First-principles data

trigonal AlTi2La3O9 in No. 164
functional: DFT-PBE
remark: doubtful: the cell and its end members may not have kept one structure
mixing energy relative to LaAlO3 and LaTiO3 in the Pm-3m structure: 24.75 meV per atom